DFT results

[HSE06 without spin-orbit coupling, averaged at 300 K, over all directions] Al27BiP26 (space group No. 216), carriers: holes: ⟨mh*⟩ (HSE06 w/o SOC) = 0.76 m_0
[HSE06 without spin-orbit coupling, averaged at 300 K, over all directions] BaCdPF (space group No. 129), carriers: holes: ⟨mh*⟩ (HSE06 w/o SOC) = 0.65 m_0